Compound  Symmetry  Method  Remark  Net moment [μB per atom]
LaLuBi  I4/mmm  r²SCAN+rVV10  the magnetic order is undecided  0.00
TmNi4Be4  I4/mmm  PBE  4f moments left out  0.00
Y₂Co₉Ni₆Cu₂  #166  r2SCAN  -  0.94
YInF6  Imma  PBE  -  0.00
BaSr₂As₂  #62  r2SCAN  -  0.00
Sr₃MgTa₂O₉  #164  r2SCAN  -  0.00
RbNi₂Te₂  #139  r²SCAN+rVV10  the magnetic order is undecided  0.30
KAlBr4  Pnna  r²SCAN+rVV10  -  0.00
BiAu₂Br₅  #87  r²SCAN+D4  -  0.00
Mg4Ni2PtO8  C2/m  r²SCAN+U  -  0.00
K₂HgSe₄  #122  r2SCAN  -  0.00
monoclinic LuOF  -  HSE06  -  0.00
Dy₄Ir₇Sn₆  #166  r2SCAN  4f moments left out  0.00
CsCaCo4P4  P4/mmm  r2SCAN  the magnetic order is undecided  0.17
LiTa3B6  Amm2  PBE  -  0.00
Pa₂OsAs  #166  PBEsol  -  0.00